Calculated properties

GeO4Si (Cmmm, #65), (010) surface, film thickness 15.3 Å
functional: r2SCAN+D3(BJ)
specific surface energy: 1.55 J m⁻²

Ru (ruthenium) (Fm-3m, #225), (001) surface, film thickness 16.9 Å
functional: EAM (force field)
specific surface energy: 2.87 J m⁻²

HfPtSi2 (Pmn21), (100) surface, 8.2 Å film
functional: DFT-LDA
remark: doubtful: it includes the strain energy of another functional's geometry
specific surface energy: 1.46 J m⁻²

NiPtRu2 (P4mm, #99), (110) surface, film thickness 9.5 Å
functional: MACE-MPA-0 (machine-learned potential)
specific surface energy: 2.43 J m⁻²

AsGaInSb (R3m, #160), (11-20) surface, film thickness 6.6 Å
functional: PW91
remark: doubtful: it includes the strain energy of another functional's geometry
specific surface energy: 0.47 J m⁻²

alpha-quartz germania, (0001) surface, film thickness 9.5 Å
functional: DFT (PBE)
remark: doubtful: it includes the strain energy of another functional's geometry
specific surface energy: 0.72 J m⁻²

trigonal tellurium, (10-11) surface, film thickness 14.8 Å
functional: DFT (PBE)
specific surface energy: 0.46 J m⁻²

MgO (magnesium oxide) (Fm-3m, #225), (001) surface, film thickness 12.8 Å
functional: DFT (PBE)
specific surface energy: 0.89 J m⁻²
observed: surface energy 1.15 J/m² (single crystal, (001) face, 298 K, in air, cleavage)

orthorhombic strontium stannate (Pnma, #62), (001) surface, film thickness 11.6 Å
functional: PET-OMAD-S+D3(BJ) (machine-learned potential)
specific surface energy: 1.64 J m⁻²

MoP2Zr (P-6m2, #187), (11-20) surface, film thickness 6.6 Å
functional: PET-OMAD-S (machine-learned potential)
specific surface energy: 2.19 J m⁻²

Fe2NiRu (P4/mmm, #123), (110) surface, film thickness 8.4 Å
functional: DFT (PBEsol)
specific surface energy: 2.27 J m⁻²

CoTa2 (I4/mcm, #140), (101) surface, film thickness 3.8 Å
functional: DFT (PBEsol)
specific surface energy: 3.05 J m⁻²